* Bi3SbP4S4 in P1: r²SCAN+D3(BJ) mean separation ⟨d⟩ between bismuth and its 2 closest neighbors 2.644 Å
* Bi1 P2 S2 Sb1 in No. 1: r²SCAN+D3(BJ) mean separation ⟨d⟩ between bismuth and its 2 closest neighbors 2.644 Å